Q: What does HSE06 on r²SCAN geometries give for a Zn atom (bonded to 4 O; 2.52 Å from the defect) at interstitial H (charge +1; as a hydroxyl; nearest metals Zn at 2.3 Å, Ga at 2.4 Å, Zn at 2.5 Å, Ga at 2.7 Å and Ga at 3.2 Å) in amorphous gallium zinc oxide with an atomic Ga:Zn ratio of 2:1 (remark: such values missed their lab check; a learned potential made the glass; includes a lasting rearrangement of the glass)?
A: The ⁶⁷Zn quadrupole coupling C_Q (eQV_zz/h) is 29.0 MHz.

Q: What does r²SCAN give for a Zn atom (bonded to 4 O at 1.93 to 2.02 Å) in a-InGaZnO (In:Ga:Zn = 1:1:4) (defect-free, melt-quenched sample 6) (remark: such values missed their lab check; a learned potential made the glass)?
A: The ⁶⁷Zn quadrupole coupling C_Q (eQV_zz/h) is 11.8 MHz and the quadrupolar asymmetry is 0.77.